Computed values

formula; system; functional; d_avg(Zr–O) [angstrom]; smallest intermolecular O–H separation [angstrom]; smallest intermolecular C–H separation [angstrom]; shortest nonbonded C...C distance between molecules [angstrom]; smallest intermolecular Zr–C separation [angstrom]
solid Zr(thd)3(NO3); molecular crystal, space group P-1, 2 formula units per primitive cell, hypothetical packing copied from the Hf analogue, an ordered model of a disordered crystal; rev-vdW-DF2; 2.204; 2.47; 2.81; 3.38; 4.31